Task: estimate the r2SCAN+rVV10 result for a surface Al atom (bonded to 4 O; 3.0 Å below the adsorbate-free surface's top heavy atom) beside reacted Hf(NEtMe)4 (turned into C12H33HfN4 (with H from the slab, on O)) on OH-terminated amorphous Al2O3 (7.2 OH nm⁻²) (surface coverage 0.45 nm⁻²) (remark: one small patch, and a learned potential made the glass; the surface is metastable, as it has a lower form; other products may be lower).
Answer: distance from Al to its nearest bonded O neighbour 1.74 angstrom and Al-O bond length (max) 1.81 angstrom